Simulation summary

r²SCAN+rVV10 predicts that a C atom (in C6H16NSi; bonded to 3 H and C; one of 4 alike) of reacted SiH3(NiPr2) (split into C6H16NSi (on O) and H (on Si)) on dried amorphous SiO2, with strained, exposed Si and 1.4 free OH per nm² (coverage 0.69 per nm²) (remark: one small patch, and a learned potential made the glass; the surface is metastable, as it has a lower form; other products may be lower) has a carbon–hydrogen bond length of 1.09 Å, a d_C-C of 1.53 Å and a Δz above the uppermost heavy atom of the adsorbate-free surface of 1.4 Å.